* YZr2Ga, (110) film, about 8 Å thick (on the ordered crystal's own axes): rev-vdW-DF2 DOS within ~0.2 eV of EF 1.149 states/eV per atom
* rhombohedral Al2 Pt1 Sr1 (R3̄m, no. 166), (112̄0) surface, film thickness 8.6 Å: DFT-r2SCAN (remark: doubtful) DOS within ~0.2 eV of EF 0.578 states/eV per atom
* tetragonal Ag1 Cu7 (P4/mmm, no. 123), (110) surface, film thickness 7.4 Å: DFT-PBEsol (remark: doubtful) DOS within ~0.2 eV of EF 0.386 states/eV per atom
* Pt2Cu3 (P42/m), (001) surface, 7.6 Å film: DFT-PBEsol DOS within ~0.2 eV of EF 0.773 states/eV per atom
* RuCoNi2 (P-6m2), (11-20) surface, 5.1 Å film: HISS (remark: doubtful: the run may have ended in a false, metastable or unconverged electronic or spin state) DOS within ~0.2 eV of EF 0.282 states/eV per atom, spin polarization near the Fermi level -7.30 %, highest spin magnetic moment among all atomic sites 2.119 μB
* tetragonal Al1 Pt1 Y2 (P4/mmm, no. 123), (110) surface, film thickness 12.5 Å: DFT-r2SCAN DOS within ~0.2 eV of EF 0.608 states/eV per atom
* orthorhombic dihafnium nitride (Pnnm, no. 58), (001) surface, film thickness 8.0 Å: DFT-HSE06 DOS within ~0.2 eV of EF 0.515 states/eV per atom
* CaCu2Al (R3m), (11-20) surface, 10.4 Å film: DFT (LDA) DOS within ~0.2 eV of EF 0.573 states/eV per atom
* SrHfPt (P4/nmm), (100) surface, 4.7 Å film: DFT-r2SCAN DOS within ~0.2 eV of EF 0.721 states/eV per atom
* monoclinic Cu1 Ga1 Pt4 (C2/m, no. 12), (100) surface, film thickness 11.0 Å: DFT-PBEsol DOS within ~0.2 eV of EF 0.734 states/eV per atom
* rhombohedral Cr3 N2 (R3̄c, no. 167), (0001) surface, film thickness 9.4 Å: vdW-DF-C09 DOS within ~0.2 eV of EF 0.855 states/eV per atom
* orthorhombic Cu1 Pd6 Zn2 (Fmmm, no. 69): DFT-PBEsol DOS within ~0.2 eV of EF 0.535 states/eV per atom, Voigt–Reuss–Hill shear modulus 57.81 GPa, polycrystalline Young's modulus (Hill) 156.9 GPa, Poisson's ratio (Voigt–Reuss–Hill average) 0.357, polycrystalline longitudinal sound velocity 4.836 km/s, vt (polycrystal) 2.279 km/s
* Sc2Ta3C4 (C2/m), (001) surface, 13.7 Å film: optB88-vdW DOS within ~0.2 eV of EF 0.365 states/eV per atom
* tetragonal Ti1 W2 (I4/mmm, no. 139), (001) surface, film thickness 4.7 Å: MVS DOS within ~0.2 eV of EF 0.945 states/eV per atom
* CaY2Au2CuIn3 (Amm2), (110) surface, 5.4 Å film: DFT-r2SCAN (remark: doubtful) DOS within ~0.2 eV of EF 0.685 states/eV per atom
* orthorhombic Mg2 Ni2 Sc3 (Cmmm, no. 65): vdW-DF-cx DOS within ~0.2 eV of EF 0.866 states/eV per atom, highest spin magnetic moment among all atomic sites 0.000 μB
* tetragonal Co2 Pd1 Sc3 (P4/mmm, no. 123), (110) surface, film thickness 8.9 Å: DFT-HSE06 DOS within ~0.2 eV of EF 0.376 states/eV per atom, spin polarization near the Fermi level 26.49 %, highest spin magnetic moment among all atomic sites 1.703 μB
* monoclinic Pd8 Pt2 Sn1 (C2/m, no. 12), (001) surface, film thickness 17.8 Å: r2SCAN-L DOS within ~0.2 eV of EF 1.343 states/eV per atom
* cubic Cu1 In1 Mg1 Pt1 (F4̄3m, no. 216), (110) surface, film thickness 9.0 Å: r2SCAN+SOC (remark: doubtful) DOS within ~0.2 eV of EF 0.276 states/eV per atom
* WSi2C3 (Imm2), (100) surface, 6.1 Å film: DFT-HSE06 DOS within ~0.2 eV of EF 0.271 states/eV per atom
* orthorhombic C1 N1 Ta2 (Cmc2₁, no. 36), (110) surface, film thickness 4.1 Å: HSE03 DOS within ~0.2 eV of EF 0.551 states/eV per atom
* VNi2Ge (P21/m), (010) surface, 5.7 Å film: DFT-r2SCAN DOS within ~0.2 eV of EF 0.973 states/eV per atom
* tetragonal Ag5 Ca1 La4 (P4/mmm, no. 123), (110) surface, film thickness 10.5 Å: DFT-r2SCAN DOS within ~0.2 eV of EF 0.911 states/eV per atom
* tetragonal Mo1 Pd1 Ta2 (P4/mmm, no. 123), (110) surface, film thickness 9.1 Å: DFT-PBEsol (remark: doubtful) DOS within ~0.2 eV of EF 0.725 states/eV per atom